Simulation summary

Q: What does PET-OMat-S (machine-learned potential) give for monoclinic CCa2Os2Si2 [#12]?
A: The formation energy per atom is -0.50 eV per atom.

Q: What does LDA give for Na2Ga2S3Se [C2]?
A: The formation energy per atom is -0.98 eV per atom.

Task: estimate the HSE06 result for tetragonal Au2Pt3Rh3Zn4 [#139].
Answer: formation energy per atom -0.38 eV per atom

Task: estimate the PBEsol result for tetragonal SrZn2 [#141].
Answer: formation energy per atom -0.20 eV per atom

Q: What does HSE06 give for trigonal NOSb [#145] (remark: doubtful: it includes the strain energy of another functional's geometry)?
A: The formation energy per atom is 0.01 eV per atom.

Task: estimate the HSE06 result for tetragonal CaLuS2 [#123] (remark: doubtful: it includes the strain energy of another functional's geometry).
Answer: formation energy per atom -2.12 eV per atom

Q: What does AM05 give for orthorhombic Al2CrFe2Re3 [#69] (remark: doubtful: it includes the strain energy of another functional's geometry)?
A: The formation energy per atom is -0.02 eV per atom.

Task: estimate the PET-OMat-S (machine-learned potential) result for monoclinic CGe5 [#4].
Answer: formation energy per atom 0.51 eV per atom

Task: estimate the LDA result for orthorhombic AlAsBN [#25] (remark: doubtful: it includes the strain energy of another functional's geometry).
Answer: formation energy per atom -0.39 eV per atom

Q: What does SCAN give for Na2SrSbH [P4/mmm]?
A: The formation energy per atom is -0.67 eV per atom.

Task: estimate the HSE06 result for orthorhombic Ag2Ga4HgLa2Zn [#21].
Answer: formation energy per atom -0.53 eV per atom

Task: estimate the HSE06 result for Cs2SiCl6 [Fm-3m].
Answer: formation energy per atom -1.65 eV per atom

Q: What does SevenNet-l3i5 (machine-learned potential) give for rhombohedral CaLa2O6Zr [#146]?
A: The formation energy per atom is -3.34 eV per atom.

Q: What does HSE06 give for monoclinic Ag2Cs3KP2 [#6]?
A: The formation energy per atom is -0.33 eV per atom.

Task: estimate the r2SCAN result for Al5P2Sb3 [R3m].
Answer: formation energy per atom -0.37 eV per atom

Task: estimate the PBEsol result for tetragonal AlCs2F5 [#123].
Answer: formation energy per atom -3.26 eV per atom

Task: estimate the r2SCAN result for monoclinic Mn5W [#12] (remark: doubtful: it includes the strain energy of another functional's geometry).
Answer: formation energy per atom 0.36 eV per atom

Q: What does MS2 give for tetragonal FeW5 [#123] (remark: doubtful: it includes the strain energy of another functional's geometry)?
A: The formation energy per atom is 0.07 eV per atom.

Q: What does LDA give for monoclinic C4Hf2TaV3 [#5] (remark: doubtful: it includes the strain energy of another functional's geometry)?
A: The formation energy per atom is -0.69 eV per atom.

Q: What does PBEsol give for tetragonal Au3Ti2 [#129]?
A: The formation energy per atom is -0.48 eV per atom.

Task: estimate the PET-OMat-S (machine-learned potential) result for tetragonal HfMnPd2 [#139].
Answer: formation energy per atom -0.50 eV per atom

Task: estimate the mBEEF result for tetragonal CaGeNiSi2 [#107].
Answer: formation energy per atom -0.40 eV per atom

Task: estimate the PET-OMAD-S (machine-learned potential) result for orthorhombic Ba5P4 [#64].
Answer: formation energy per atom -1.03 eV per atom

Q: What does r2SCAN give for orthorhombic Al2GaPSb2 [#44]?
A: The formation energy per atom is -0.33 eV per atom.